CrPd5Ag2 in I4/mmm was studied in DFT (r2SCAN), where its density of states at the Fermi level equals 0.79 per eV per atom.
Fe3GeC in C2/c was studied in DFT (r2SCAN), where its density of states at the Fermi level equals 0.22 per eV per atom.
ordered ScSe0.2S0.8 in Immm was studied in DFT (r2SCAN), where its density of states at the Fermi level equals 0.53 per eV per atom.
Within DFT (r2SCAN), MgGa4Al in C2/m is found to have a density of states at the Fermi level of 0.34 per eV per atom.